DFT results

- monoclinic hafnium(IV) oxide (P2₁/c), Se-on-O substitution (SeO), charge -1, spin 1/2, on the O site with 3 Hf at a mean 2.08 Å, about C1 symmetry, nucleus: Hf with 6 O at 2.13 to 2.25 Å and 1 Se at 2.47 Å, with the most spin: PBEsol on HSE06 geometries integrated spin magnetization in the atom's Voronoi volume 0.263 electrons
- 4H-SiC (P63mc), vanadium (V, which isn't a vacancy) on Si's site next to interstitial H, 4H polytype, charge -2, spin 1, on the quasi-cubic site of Si, about Cs symmetry, nucleus: Si with 4 C at 1.84 to 1.96 Å and 1 H at 1.86 Å, 2.97 Å from the atom with the most spin: PBEsol on HSE06 geometries integrated spin magnetization in the atom's Voronoi volume 0.011 electrons